DFT results

According to LDA on r²SCAN+rVV10 geometries, FE Hf$_{0.5}$Zr$_{0.5}$O$_2$(001) (Pca2_1) between Si-terminated CoSi$_2$(001) plates with no voltage across them (8 cation planes thick, ordered alloy, fluorite-type CoSi2 strained to fit the film, abrupt single-domain model, polarization counted from cubic fluorite, with 1 O removed for each outermost cation at its top interface, polarized toward the top interface) (remark: not checked against measurements; the electrode is strained by up to 5.1%; includes any change in the interface's reconstruction) has an energy change from the stoichiometric interface (relative to O2 at 0 K, uncorrected) of 4.90 eV per O removed.

At the r²SCAN+rVV10 level, a ferroelectric Pca2_1 Hf$_{0.5}$Zr$_{0.5}$O$_2$(001) film sandwiched between Mo(110) electrodes under short-circuit conditions (8 cation planes thick, ordered alloy, bcc Mo strained to fit the film, abrupt single-domain model, polarization counted from cubic fluorite, with 1/2 O removed for each outermost cation at its top interface, polarized toward the top interface) (remark: not checked against measurements; includes any change in the interface's reconstruction) shows an energy change from the stoichiometric interface (relative to O2 at 0 K, uncorrected) of 4.81 eV per O removed.

At the r²SCAN+rVV10 level, a shorted capacitor of polar (Pca21) Hf0.5Zr0.5O2 (001) between Ti-ended TiN(111) electrodes (8 cation planes thick, ordered alloy, rock-salt TiN strained to fit the film, abrupt single-domain model, polarization counted from cubic fluorite, with 1/6 O removed for each outermost cation at its top interface, polarized away from the top interface) (remark: not checked against measurements; the film became distorted at an interface; the reference film became distorted at an interface; includes any change in the interface's reconstruction) shows an energy change from the stoichiometric interface (relative to O2 at 0 K, uncorrected) of 6.00 eV per O removed.